- Rb₂KUF₆ in P2₁/c, #14: HSE calculated band gap 1.59 eV
- YAcFe₂O₆ in Cm, #8: HSE calculated band gap 3.59 eV
- Cs₂GeSe₂S in C2/m, #12: HSE calculated band gap 3.08 eV
- Rb3Ce3PuS8 in R-3m: HSE calculated band gap 1.18 eV
- La₂YbSnO₆ in R-3, #148: HSE calculated band gap 1.49 eV
- Sc2N in P63mc: HSE calculated band gap 0.00 eV
- AgCuSe₄ in P2/c, #13: HSE calculated band gap 0.00 eV
- NaCa2PuTe4 in P2/m: r²SCAN+rVV10 calculated band gap 0.52 eV
- Na₅LuMo₄O₁₆ in I4₁/a, #88: HSE calculated band gap 5.29 eV
- Tl2ThI2Br4 in C2/m: HSE calculated band gap 4.18 eV
- Sr(SH)Cl in C2/m, #12: HSE calculated band gap 5.06 eV
- Ti₄GeC₂P in P-6m2, #187: r²SCAN calculated band gap 0.00 eV
- Rb3Nb2S11 in P21/c: HSE calculated band gap 2.37 eV
- SrPr₂Sc₂O₇ in I4/mmm, #139: HSE (remark: 4f levels left out) calculated band gap 5.07 eV
- BaSb2B2O7 in R32: GW (G0W0@r²SCAN) calculated band gap 4.52 eV
- BaMnIrP2 in I-4m2: HSE calculated band gap 0.00 eV
- Hg₃SnTe₂Cl₆ in C2/m, #12: HSE calculated band gap 2.66 eV
- Ni₃O₂(BO₃) in P2/m, #10: r²SCAN+U calculated band gap 0.00 eV
- CsAgPuTe₃ in Cmcm, #63: HSE (remark: HSE06 closes the semilocal gap, though in our runs on magnetic salts it nearly always widened so narrow a gap, so its electrons may have settled in another state) calculated band gap 0.00 eV
- V2Rh3Ir3 in Pm: r²SCAN calculated band gap 0.00 eV
- Rb₂TiI₆ in Fm-3m, #225: HSE calculated band gap 1.71 eV
- C₁₀H₁₈N₄O₆ in P-1, #2: HSE calculated band gap 5.85 eV
- BaCaF₄ in I4₁/amd, #141: HSE calculated band gap 8.74 eV
- GeH₂At₂ in C2/m, #12: HSE calculated band gap 2.08 eV